[DFT-PBEsol] monoclinic C1 Si7 (Pm, no. 6): average DOS within approximately ±0.2 eV of the Fermi level = 0.095 states/eV per atom
[r²SCAN+SOC] monoclinic Al4 Nb1 Ti3 (C2/m, no. 12): average DOS within approximately ±0.2 eV of the Fermi level = 0.655 states/eV per atom
[N12] Ti2SiO (R3m): average DOS within approximately ±0.2 eV of the Fermi level = 0.698 states/eV per atom, Fermi velocity averaged over the Fermi surface = 2.407 10⁵ m/s
[r²SCAN+SOC] Ti4PdAg3 (P4/mmm): average DOS within approximately ±0.2 eV of the Fermi level = 1.202 states/eV per atom